Computed values

compound; symmetry; case; method; remark; result
Pb6Te3SeS2; Pmmm, orthorhombic; -; DFT-LDA; -; E_f -0.43 eV/atom
Au5Ag4In2; Pbam; -; GGA-PBEsol; -; "average DOS within approximately ±0.4 eV of the Fermi level 0.293 states/eV per atom; Hill shear modulus 23.32 GPa; E_VRH 65.63 GPa; Poisson's ratio (Voigt–Reuss–Hill average) 0.407; v_L (polycrystal) 3.288 km/s; polycrystalline shear wave velocity 1.302 km/s"
Ti-Pt-Pd-Ga compound Ti2PtPdGa2; P-6m2, hexagonal; substitutional lead impurity at the gallium site (next to 3 Pd, 2 Pt and 6 Ti), substitution level 1/12; HSE; -; substitution energy 1.56 eV
Hf2SnGeO8; Cmm2, orthorhombic; substitutional phosphorus impurity at the oxygen site (site 4 of 4), substitution level 1/32; r²SCAN; -; "total spin magnetic moment of the cell 1 Bohr magnetons; maximum spin magnetic moment on a single atom 0.493 Bohr magnetons"
Ag-Cu compound AgCu2; -; film, in (11-20) orientation,, thickness ≈ 8 Å, indexed as {211} in the underlying cubic cell, Al substituted for the outermost Ag; HISS; -; theoretical band gap E_g 0.00 eV
hcp Au; P63/mmc; (11-20) surface, 7.2 Å film; GGA-PBEsol; doubtful; average DOS within approximately ±0.2 eV of the Fermi level 0.281 states/eV per atom
yttrium boride (YB); R-3m, rhombohedral; substitutional chlorine impurity at the boron site, substitution level 1/14; HSE; -; average DOS within approximately ±0.4 eV of the Fermi level 0.464 states/eV per atom
RuTlOCl4; -; substitutional tellurium impurity at the chlorine site in a sheet, substitution level 1/16; GGA-PBEsol; -; "cell parameter a 3.644 Å; unit cell dimension b 7.036 Å; height difference Δz between the highest and lowest atoms 3.804 Å; average distance from the dopant site to its nearest neighbor 2.591 Å; relative change in area per atom -0.330 %"
strontium iron niobium oxide (Sr2FeNbO6); P2_1/c, monoclinic; -; GGA-PBEsol; not the ground state; elastic Debye temperature θ_D 462.8 K
fluorite-type NpH2; -; (111) surface, thickness t = 11.8 Å; GGA-PBEsol; not the ground state; E_surf 1.12 J/m²
Gd2Si2O7; P21/c; (010) surface, 5.5 Å film; HISS; -; E_vac − E_VBM 7.57 eV
Sc4As3Se; Pm-3m, cubic; -; r²SCAN; -; "average DOS within approximately ±0.4 eV of the Fermi level 0.252 states/eV per atom; Hill shear modulus 62.88 GPa; E_VRH 153.9 GPa; C11 207.7 GPa; C12 35.26 GPa; C44 50.80 GPa"